Simulation summary

1. perovskite SrTiO3 with 4 Zr for Ti in 8 formula units, one quasi-random cell, stress-free, space group Cc, pseudocubic axes a ≤ b ≤ c, single domain at 0 K and fixed strain: DFT (LDA) (remark: the same calculation in r2SCAN+rVV10 missed its lab check; the cell is polar, so this may be a frozen ferroelectric's response; omits the quantum motion that keeps real SrTiO3 non-polar) mean static relative permittivity 64.8, static k-value in the a direction 76.5, b-axis static dielectric constant 58.9, total (ionic + electronic) dielectric constant in the c direction 58.9
2. Ni2Si (Pnma, #62), Al-for-Ni substitution (Al_Ni), the 4c Ni site whose nearest neighbor is Si at 2.29 Å: DFT-r2SCAN defect relaxation volume (192-site supercell) 5.2 Å^3, separation between the defect atom and its nearest Si neighbour 2.47 Å, off-center displacement of the Al defect atom 0.07 Å, net atomic charge of the Al defect atom from Bader analysis 2.17 e
3. otherwise H-saturated Si(111), reaction B2H6(g) → BH3* + BH3(g) (dissociative adsorption) at two neighbouring top atoms (bare Si and bare Si), 1.15 nm² cell: rev-vdW-DF2//r2SCAN+rVV10 (remark: r2SCAN+rVV10 missed its lab check on barriers; a lower path may exist; the products lie above the transition state; the saddle covers only part of the step) ΔE‡ (from the adsorbed state) 0.18 eV, saddle-point energy relative to the separated reactants -0.17 eV, overall energy barrier including desorption (largest rise from any state to a later one) 0.93 eV
4. gas-phase TS for protolytic formation of SiH2INHNH2 from SiH2I2 and N2H4 with release of HI, singlet path: ωB97X-D3(BJ) distance between the Si and I atoms of the bond being broken 3.80 Å, Mayer bond order of the breaking Si–I bond 0.09, distance between the H and N atoms of the bond being broken 1.14 Å, Mayer bond order of the breaking H–N bond 0.62, interatomic distance R(Si-N) of the incipient bond 1.82 Å, Mayer bond order between the bond-forming Si and N atoms 0.91
5. cation-codoped polar orthorhombic ZrO2 containing La (12.5% of cation sites) and Ta (12.5% of cation sites), stress-free, one quasi-random Zr24La4Ta4O64 cell: DFT (LDA) tr(ε^S)/3 (static, relative) 32.5, ε_aa(0) at fixed strain, a being the long axis 23.6, constant-strain static dielectric constant, b-axis component 31.8, ε_33^S (static, polar axis c) 42.0
6. SiH3CH3 surface species on an MoSi2(112) slab (tetragonal, Si-terminated): detailed balance with unit sticking on optB88-vdW//rev-vdW-DF2 (remark: the same calculation in rev-vdW-DF2 missed its lab check on binding energies) log10 of the rate constant for desorption in s⁻¹ at 200 °C 11.1, log10 of the rate constant for desorption in s⁻¹ at 300 °C 11.6, log10 of the rate constant for desorption in s⁻¹ at 400 °C 12.0
7. rearranged form of amorphous SiO2 with F, one impact of a neutral 25 eV Ar atom, incident along the normal, aimed at a point 0.1 Å from the middle of the widest gap between the top atoms, on a line that passes 1.84 Å from F 0.5 Å below the top and 1.56 Å from O 1.2 Å below the top, slab at 0 K: r2SCAN molecular dynamics (remark: one trajectory, not a mean; a learned potential made the glass) Ar projectile depth at deepest penetration (from the topmost host atom, positive downward) 2.98 Å, closest approach d_min of the incident particle to any F atom 2.05 Å, closest approach d_min of the incident particle to any O atom 1.73 Å, closest approach d_min of the incident particle to any Si atom 1.98 Å
8. 4H-SiC (P6_3mc, #186), pair made of a Si monovacancy and an As-for-Si substitution (V_Si–As_Si), 4H polytype, charge -2, spin 1/2, on the quasi-cubic site of Si and the quasi-cubic site of Si, about C1 symmetry, nucleus: Si with 4 C at 1.83 to 1.90 Å, 1.83 Å from the atom with the most spin: DD-PBE0 on HSE06 geometries (remark: the isotropic part lacks core polarization) isotropic ²⁹Si hyperfine parameter A_iso 30.0 MHz, ²⁹Si dipolar hyperfine coupling T (A∥ = a_iso + 2T) 0.70 MHz